Computed values

PBEsol gives a (101)-oriented Ta₄PtNi surface [P4/mcc, no. 124] (3.9 Å film) a computed band gap of 0.00 eV.
r²SCAN predicts that Pd substituting for Sc in thortveitite (Sc2Si2O7) [C2/m] (1 in 8) has a net spin moment of the cell of 1 μB and a largest spin moment on one atom of 0.648 μB.
HSE03 gives a (11-20)-oriented CdHgTe₂ surface [P3m1, no. 156] (11.5 Å film) (remark: doubtful: it includes the strain energy of another functional's geometry) a surface energy of 0.15 J/m2.
r2SCAN+rVV10 predicts that manganese substituting for zirconium (site 1 of 3) in HfZr₂Co₃ [P-3m1, no. 164] (1 in 12) has a density of states within about 0.4 eV of the Fermi level of 0.491 states/eV per atom, a spin polarisation near the Fermi level of 58.37 %, a net spin moment of the cell of 20.63 μB and a largest spin moment on one atom of 3.903 μB.
PBEsol predicts that a (110)-oriented Hf₅Se₄ surface [I4/m, no. 87] (7.3 Å film) (remark: doubtful) has a density of states within about 0.2 eV of the Fermi level of 0.321 states/eV per atom.
r²SCAN predicts that aluminum substituting for germanium in CrCoGe [P6₃/mmc, no. 194] (1 in 12) has a density of states within about 0.4 eV of the Fermi level of 0.567 states/eV per atom, a spin polarisation near the Fermi level of 24.55 %, a net spin moment of the cell of 39.59 μB and a largest spin moment on one atom of 2.898 μB.
HSE06 predicts that RuPd₅GeSi₂ [Amm2, no. 38] has a density of states within about 0.2 eV of the Fermi level of 0.342 states/eV per atom.
HISS gives a (11-20)-oriented Mg₂CdHgTe₄ surface [P3m1, no. 156] (4.6 Å film) a computed smallest direct gap of 3.264 eV.
r²SCAN gives Al substituting for Si in Pt5AgSi [P4/mmm] (1 in 4) a density of states within about 0.4 eV of the Fermi level of 0.689 states/eV per atom.
HISS gives the (11-20) surface of TaWCN [P-6m2] (5.8 Å film) a density of states within about 0.2 eV of the Fermi level of 0.328 states/eV per atom.
PBEsol gives a (110)-oriented V₄W₃Cr surface [P4/mmm, no. 123] (6.4 Å film) a work function of 4.89 eV.
HSE06 gives a (001)-oriented SrMgGe₃ surface [Cmcm, no. 63] (4.0 Å film) (remark: doubtful: it includes the strain energy of another functional's geometry) a surface energy of 0.69 J/m2.